[PBEsol on HSE06 geometries] wurtzite AlN (P63mc), interstitial N next to interstitial N, charge +1, spin 1/2, about C1 symmetry, nucleus: N with 1 N at 1.40 Å and 3 Al at 1.88 to 1.93 Å, 1.4 Å from the atom with the most spin: isotropic ¹⁴N hyperfine coupling a = -0.62 MHz, axial ¹⁴N hyperfine coupling b (A∥ = a + 2b) = 3.62 MHz, quadrupole coupling eQVzz/h of ¹⁴N = 4.79 MHz, net spin on the atom (in its Voronoi cell) = 0.063 electrons
[r2SCAN on HSE06 geometries] h-boron nitride, N–N complex (NB–NB), at the measured lattice, charge -1, spin 1/2, about C1 symmetry, nucleus: N with 3 N at 1.40 to 1.46 Å, part of the defect, 2.74 Å from the atom with the most spin (remark: a lower, rearranged state exists; in a test radical the isotropic part was over 25% off the all-electron value): isotropic ¹⁴N hyperfine coupling a = 12.5 MHz, axial ¹⁴N hyperfine coupling b (A∥ = a + 2b) = 0.51 MHz
[DD-PBE0 on HSE06 geometries] beta-silicon nitride (P63/m, no. 176), Mg–O complex (Mg_Si–O_i), charge -1, spin 1/2, about Cs symmetry, nucleus: N with 3 Si at 1.74 Å, 2.97 Å from the atom with the most spin: isotropic ¹⁴N hyperfine coupling a = 0.62 MHz, axial ¹⁴N hyperfine coupling b (A∥ = a + 2b) = 0.94 MHz, quadrupole coupling eQVzz/h of ¹⁴N = -2.44 MHz, net spin on the atom (in its Voronoi cell) = 0.014 electrons
[HSE06] wurtzite gallium(III) nitride (P63mc, no. 186), Pd-on-Ga substitution (PdGa), charge 0, spin 3/2, about C3v symmetry, nucleus: N with 3 Ga at 1.93 to 1.94 Å and 1 Pd at 2.09 Å, 2.09 Å from the atom with the most spin, mean of 4 alike: isotropic ¹⁴N hyperfine coupling a = 11.4 MHz, axial ¹⁴N hyperfine coupling b (A∥ = a + 2b) = 4.23 MHz, quadrupole coupling eQVzz/h of ¹⁴N = 0.97 MHz, field-gradient asymmetry η = 0.03, net spin on the atom (in its Voronoi cell) = 0.327 electrons, net s spin on the atom (in its PAW sphere) = 0.015 electrons
[PBEsol on HSE06 geometries] zinc-blende gallium(III) arsenide, N–S complex (NAs–SAs), charge 0, spin 1/2, about Cs symmetry, nucleus: N with 4 Ga at 2.04 to 2.08 Å, part of the defect, 2.08 Å from the atom with the most spin (remark: this charge is never the stable one; probably depends on the cell's size): isotropic ¹⁴N hyperfine coupling a = 90.9 MHz, axial ¹⁴N hyperfine coupling b (A∥ = a + 2b) = 1.40 MHz, quadrupole coupling eQVzz/h of ¹⁴N = -0.26 MHz, net spin on the atom (in its Voronoi cell) = 0.073 electrons
[r2SCAN on HSE06 geometries] quartz (silicon dioxide) (P3221, no. 154), N–S complex (NO–SO), charge 0, spin 1/2, about C1 symmetry, nucleus: N with 2 Si at 1.68 to 1.69 Å, part of the defect and with the most spin (remark: in a test radical the isotropic part was over 25% off the all-electron value): isotropic ¹⁴N hyperfine coupling a = 43.1 MHz, axial ¹⁴N hyperfine coupling b (A∥ = a + 2b) = 35.3 MHz